Calculated properties

SOGGA predicts that In5GaAl2N2P6 (space group Cm) (remark: doubtful: it includes the strain energy of another functional's geometry) has an energy of mixing from Ga3AlNP3 and In3AlNP3 in the R3m structure of -23.21 meV/atom.